NiCo2Mo3 in P-6m2, No. 187 by WC -> DOS near EF (about ±0.2 eV) 1.048 states/eV per atom, spin polarization around the Fermi energy -7.31 %, largest single-site spin moment (m_max) 0.505 Bohr magnetons